Q: What does optB88-vdW//rev-vdW-DF2 give for molecularly adsorbed H(acac) on Mo(110) (Hacac: acetylacetone (enol)) (remark: the same calculation in rev-vdW-DF2 missed its lab check)?
A: The adsorption energy, with more negative values meaning stronger binding is -2.45 eV and the E_form (ref. CH4(g), H2O(g), H2(g)) is 2.78 eV.

Q: What does LAK on r2SCAN geometries give for a Zn atom (bonded to 4 O; 2.42 Å from the defect) at interstitial H (charge -1; as a hydroxyl; nearest metals Zn at 2.3 Å, Zn at 2.4 Å, Ga at 3.0 Å, In at 3.0 Å and Zn at 3.0 Å) in low-density a-InGaZnO4 model with ρ = 5.53 g·cm⁻³ (remark: such values missed their lab check; a learned potential made the glass; metals trap two of the electrons, and in HSE06 such forms are almost never as stable as charge +1; includes a lasting rearrangement of the glass; the sign means little, as η is near 1)?
A: The electric quadrupole interaction constant C_Q(⁶⁷Zn) is 3.8 MHz.

Task: estimate the HSE06 result for polar orthorhombic ZrO2 (space group Pca2_1) with 3.12% of the cations replaced by Y and 3.12% by Ta (stress-free, one Zr30YTaO64 SQS, monodomain, 1 = long axis, 3 = polarization direction with fluorite as the nonpolar reference) (remark: not checked against measurements).
Answer: piezoelectric charge constant d33 -1.7 pm/V, piezoelectric charge constant d31 -4.9 pm/V, piezoelectric charge constant d32 -2.4 pm/V, piezoelectric charge constant d15 -4.2 pm/V, piezoelectric charge constant d24 7.4 pm/V and substrate-clamped piezoelectric response d33,f along c -3.69 pm/V

Q: What does r2SCAN molecular dynamics give for the Si primary knock-on atom (PKA) in silicon nitride (Si3N4) (β-Si3N4 crystal structure, CN = 4 (N), 182-atom box at 0 K, [-0.23 -0.31 0.54 1] recoil, 41° from a direct hit on a bonded neighbour, N atom 3.8 Å downrange at a lateral offset of 0.8 Å) (remark: not checked against measurements)?
A: The excess energy of the relaxed damaged cell over the undamaged cell following a recoil of 61.6 eV is 15.43 eV.

Task: estimate the HSE06+rVV10 on r2SCAN+rVV10 geometries result for single bismuth adatom on suspended monolayer GaSe without defects (remark: not checked against measurements; assumes that the spin changes freely).
Answer: barrier to cross the sheet from its landing position 2.22 eV

Task: estimate the PBE0-D3(BJ)//ωB97X-D3(BJ) result for the gas-phase dissociative ionization e⁻ + SH(NEtMe) → S(NEtMe) + H⁺ + 2 e⁻ (remark: not checked against measurements).
Answer: thermodynamic threshold (T = 0 K) 16.42 eV

Q: What does harmonic transition-state theory on rev-vdW-DF2 give for the surface reaction HCHO_ads → CH2_ads + O_ads on single-crystal Ru(10-11) (remark: this method missed its lab check on barriers)?
A: The base-10 logarithm of the forward reaction rate constant in s⁻¹ at 200 °C is 6.7, the base-10 logarithm of the forward reaction rate constant in s⁻¹ at 300 °C is 7.9, the base-10 logarithm of the forward reaction rate constant in s⁻¹ at 400 °C is 8.7, the log10 of the reverse rate constant in s⁻¹ at 300 °C, per site at unit coverages is -0.9 and the common logarithm of the reaction probability per molecule striking the surface from the gas at 300 °C is 0.0.

Task: estimate the detailed balance with unit sticking on rev-vdW-DF2 result for SiCl3F adsorbed on Si-terminated IrSi(011) (axes b < a < c) (remark: this method missed its lab check on binding energies).
Answer: log10 of the desorption rate constant in s⁻¹ at 200 °C 12.2, log10 of the desorption rate constant in s⁻¹ at 300 °C 12.8 and log10 of the desorption rate constant in s⁻¹ at 400 °C 13.1

Q: What does HSE06 on r2SCAN geometries give for SnO2 (P42/mnm) with Ta on 3.12% of the Sn sites (8.6×10²⁰ cm⁻³) (periodic array of neutral dopants, at the undoped r2SCAN lattice, no spin-orbit coupling) (remark: this method missed its lab check)?
A: The electron conductivity effective mass is 0.364 m0 and the unscreened plasma energy ħω_p is 1.81 eV.

Q: What does r2SCAN give for an O vacancy (charge +1; the missing O was bonded to 1 In and 2 Ga; nearest metals Ga at 1.7 Å, In at 2.0 Å, Ga at 2.4 Å, Zn at 2.7 Å and Ga at 3.6 Å) in a-In–Ga–Zn–O with cation ratio In:Ga:Zn = 1:2:1 (remark: not checked against measurements; a learned potential made the glass; this form is never the stable one in HSE06)?
A: The root-mean-square width of the entire electron spin resonance spectrum arising from indium, gallium and hydrogen hyperfine interactions is 137.9 mT, the standard deviation of the complete electron paramagnetic resonance line shape from hyperfine coupling to all indium, gallium and hydrogen nuclei but the single largest contributor is 60.7 mT and the effective fraction of the ~170-atom cell over which the spin is delocalised (participation ratio) is 0.051.

Q: What does r2SCAN give for an O atom (bonded to 3 In and 1 Zn at 2.09 to 2.35 Å) in a-In–Ga–Zn–O with cation ratio In:Ga:Zn = 4:2:3 (melt-quench model no. 6, without defects) (remark: such values missed their lab check; a learned potential made the glass)?
A: The ¹⁷O quadrupolar coupling constant C_Q is -2.23 MHz and the η (EFG) is 0.84.

Task: estimate the HSE06 on r2SCAN+rVV10 geometries result for an unsupported 2-cation-layer (010) slab cleaved from ferroelectric o-ZrO2 (Pca21) (polar axis along c, 2 H2O adsorbed on each surface per 27 Å² cell) (remark: this method missed its lab check; sensitive to the arrangement of H; the k-mesh can miss a band edge).
Answer: IE from the bulk valence band edge (two-face mean) 7.81 eV

Q: What does r2SCAN-D4/SMD//B3LYP-D4 give for the aqueous SiCl(OH)2-Cl + F⁻ reaction (Si–Cl scission) (3 additional explicit water molecules, 1 M etchant, associative mechanism) (remark: this method missed its lab check)?
A: The G(reactant complex) − G(separated reactants) at 25 °C is -8.3 kJ/mol, the G(TS1) − G(separated reactants) for Si–F formation at 25 °C is 24.4 kJ/mol, the Gibbs free energy of the intermediate (adduct) relative to the separated reactants at 25 °C is -30.1 kJ/mol, the Gibbs free energy change ΔG on going from the separated reactants to the second TS (Si–Cl scission) at 25 °C is -25.5 kJ/mol and the product-complex free energy at 25 °C, referenced to the free reactants is -82.1 kJ/mol.

Task: estimate the PBEsol result for Ca-doped tetragonal (P42/nmc) ZrO2 with Ca on 3.12% of cation sites and compensating vacancies on 1.56% of O sites (epitaxially strained to the (001) plane of the polar phase at -3% biaxial strain, in its own lowest-energy orientation, single Zr31CaO63 SQS) (remark: the same calculation in r2SCAN+rVV10 missed its lab check).
Answer: tr(ε^S)/3 (static, relative) 39.2, total (electronic + ionic) out-of-plane dielectric constant at fixed strain, with the fourfold axis normal to the film 20.5, lowest principal static κ at fixed strain 20.5, second-largest principal static permittivity at constant strain 43.8 and largest principal static dielectric constant at fixed strain 53.4

Task: estimate the transition-state theory on optB88-vdW//r2SCAN+rVV10 result for the reaction [C2H3O2]* + Hf(NMe2)4 → NMe2* + [C2H3O2]Hf(NMe2)3* (Hf(NMe2)4 = tetrakis(dimethylamido)hafnium) at a full inhibitor layer of acetic acid (bound by AcOH → C2H3O2* + ½ H2; 5.6 per nm²) on clean TiN(100) (1.78 nm² supercell, gas pressure 10 Pa) (remark: not checked against measurements; from a constrained structure, not a true saddle; its electronic state is in doubt; the final products' energy is unknown; with estimated vibrations).
Answer: log10 of the site-normalized net reaction rate in s⁻¹ at 150 °C, with competing channels neglected -39.1, log10 of the site-normalized net reaction rate in s⁻¹ at 250 °C, with competing channels neglected -33.1 and log10 of the site-normalized net reaction rate in s⁻¹ at 350 °C, with competing channels neglected -29.0

Task: estimate the r2SCAN+rVV10 result for wurtzite Al0.67Sc0.33N doped with Zn on 18.8% of cation sites and charge-compensated by vacancies on 6.25% of the N sites (0 GPa, one Al23Sc16Zn9N45 quasirandom supercell, spatially uniform +P to −P switching through P6_3/mmc) (remark: not checked against measurements).
Answer: ΔEsw (switching barrier) 40.9 meV per formula unit and ΔE(reversed − initial), same dopant site occupancy 2.8 meV per formula unit